| Crystal | Space group | Case | Functional | Remark | Result |
|---|---|---|---|---|---|
| Sc6Ga2N | Fm-3m | -0.5% biaxial strain in the (001) plane | DFT-HSE06 | - | D(E) averaged from about 0.2 eV below to about 0.2 eV above EF 0.770 states/eV per atom |
| RbAlPH | No. 186 | +1.5% isotropic strain within the (0001) plane | PET-OMAD-S (machine-learned potential) | without LO-TO splitting | top zone-centre optical mode 1646 cm-1 |
| Zr8AgAuIn2 | C2/m | +3% biaxial strain in the (001) plane | DFT-HSE06 | - | computed energy band gap 0.00 eV |
| NbVTa2 | Fm-3m | - | DFT-HSE06 | - | cell volume per atom 16.8 A^3/atom |
| HfAu5 | P-62m | - | DFT-r2SCAN | - | c-axis resistivity scaling figure of merit (ρ0λ) 9.026 10⁻¹⁶ Ω m² |
| AlB2-type ScZn2 | - | -3% isotropic strain within the (0001) plane | DFT-HSE06 | without LO-TO splitting | top zone-centre optical mode 247 cm-1 |
| ordered Hg0.25Zn0.75S0.5Se0.5 | No. 38 | - | DFT-PBEsol | without LO-TO splitting | top zone-centre optical mode 296 cm-1 |
| TiSnS2Te2 | No. 5 | - | DFT-HSE06 | - | cell volume per atom 40.0 A^3/atom |
| CsLiMgO2 | No. 12 | - | r2SCAN+rVV10 | - | computed energy band gap 4.36 eV |
| Zr2PdGa | P4/mmm | - | DFT-PBEsol | - | C33 200.2 GPa; C44 78.69 GPa; direction-averaged ωp 4.229 eV; unscreened plasma energy in the basal plane 4.564 eV; Drude plasma energy ħω_p along the c axis 3.463 eV; directionally averaged resistivity–mean free path product 13.02 10⁻¹⁶ Ω m² |
| CsNaOsO4 | I-4 | - | DFT-r2SCAN | - | cell volume per atom 23.4 A^3/atom |
| VSi2 | No. 70 | - | vdW-DF2 | - | lowest q = 0 optical phonon frequency ν_opt (minus sign if imaginary) 187.8 cm-1 |
| NaScIn2Cl6 | No. 146 | - | DFT-HSE06 | - | lowest q = 0 optical phonon frequency ν_opt (minus sign if imaginary) 27.39 cm-1 |
| BaIrGe2 | No. 166 | - | MACE-MPA-0 (machine-learned potential) | - | C44 35.97 GPa; isotropic Poisson ratio (VRH) 0.376; isotropic aggregate VP 3.571 km/s; isotropic aggregate VS 1.594 km/s; θD from elastic constants 186.5 K |
| NbAu3 | P4/nmm | - | r2SCAN-L | - | D(E) averaged from about 0.2 eV below to about 0.2 eV above EF 0.681 states/eV per atom |
| NbVN2 | No. 156 | - | DFT-PBEsol | - | ρ_calc 6.148 g/cm^3; ⟨dNN⟩ 1.891 Å; lattice parameter a 3.070 Å; cell parameter along the c axis 5.687 Å; ⟨dNN⟩ (V site, 4-fold coordination) 1.896 Å |
| YLi5F8 | No. 119 | - | r2SCAN+SOC | - | computed energy band gap 8.79 eV |
| PtNi5 | No. 187 | with the lattice vectors of CoNi5 | DFT-r2SCAN | doubtful: the result may have an error that comes from the set-up or the analysis | lowest q = 0 optical phonon frequency ν_opt (minus sign if imaginary) 45.90 cm-1 |
| Hg5Zn2S7 | No. 119 | - | PET-OMat-S (machine-learned potential) | without LO-TO splitting | top zone-centre optical mode 271 cm-1 |
| InGa2P3 | No. 119 | +2.4% isotropic strain within the (001) plane | GFN1-xTB (tight binding) | - | cell volume per atom 23.9 A^3/atom |
| In3Ga5P2As6 | R3m | - | DFT-HSE06 | - | computed energy band gap 0.65 eV |
| TiSiO4 | No. 216 | - | DFT-HSE06 | - | computed smallest direct gap 6.186 eV |
| WTi2C3 | No. 8 | with the lattice vectors of WMo2C3 | r2SCAN+SOC | - | computed energy band gap 0.00 eV |
| Mg8Sr3Er | No. 115 | - | DFT-r2SCAN | - | E_form -0.12 eV per atom |